clean TiN (100) facet, reaction MoF6 → MoF6* (between the inhibitors) at a full inhibitor layer of butylphosphonic acid (bound by BuPO3H2 → PC4H10O3* + ½ H2; 5.6 per nm²), less one molecule per cell,, supercell area of 1.78 nm² by optB88-vdW//r²SCAN+rVV10 (remark: not checked against measurements) => reaction energy (from the separated reactants to the adsorbed products) -2.81 eV
amorphous SiO2 with 4.1 OH per nm², reaction ethanedithiol → C2H5S2* + H* (by S-H scission, opening one of the surface's Si-O bonds; ethanedithiol = 1,2-ethanedithiol), 1.45 nm² cell by HSE06-D3(BJ)//r²SCAN+rVV10 (remark: not checked against measurements; one patch of a glass that a learned potential made; the slab has a lower form) => reaction energy (from the separated reactants to the adsorbed products) -0.66 eV
the reaction CH3C(N)(O)N* → CH3C(N)N* + O* on Cu(111) by optB88-vdW//rev-vdW-DF2 (remark: not checked against measurements) => reaction energy (each species adsorbed separately) -1.22 eV
elementary step CHNH2* + * → NH2* + CH* on tetragonal WSi2(112) with Si termination by RPBE//rev-vdW-DF2 (remark: not checked against measurements; the surface itself rearranges) => reaction energy (each species adsorbed separately) -1.45 eV
Ta(CH3O)3(ads) → Ta(CH3O)2(ads) + CH3O(ads) on ε-TaN(10-11) (N termination) by r²SCAN+rVV10//rev-vdW-DF2 (remark: this method puts whole depositions too far uphill) => reaction energy (each species adsorbed separately) -0.50 eV
organosilicate glass (SiCOH) with two methyl groups to three Si (modelled as Si27C18O45H54), reaction Si-CH3 + CH3OH → Si-OCH3 + CH4 of one molecule with one Si-CH3 bond, mean over 3 typical bonds by rev-vdW-DF2 on r²SCAN+rVV10 geometries (remark: the same calculation in r2SCAN+rVV10 missed its lab check on reaction energies; the glass is a bond-switching model) => reaction energy (from the free gas and the empty glass, with the by-product removed to the gas, negative if favourable) -1.19 eV
SiH3N(CH3)2(ads) → SiH2N(CH3)2(ads) + H(ads) on C54-TiSi2(131) (Si/Ti termination, a < b < c) by r²SCAN+rVV10//rev-vdW-DF2 (remark: not checked against measurements) => reaction energy (each species adsorbed separately) -0.73 eV
non-crystalline Na2Si2O5, reaction Na-O + H2O → Na-OH + H-O of one molecule with one Na-O bond, for cleavage of one typical Na–O bond of length 2.2 Å, Na center bound to 6 O, departing O bound to 1 Si and 3 Na, angles at O of 93°, 103° and 124° to the bond by rev-vdW-DF2 on r²SCAN+rVV10 geometries (remark: the same calculation in r2SCAN+rVV10 missed its lab check on reaction energies; a learned potential made the glass; other bonds change too; the search is unsure in glasses with a metal; the attacked bond doesn't fully break) => reaction energy (from the free gas and the empty glass, negative if favourable) 0.30 eV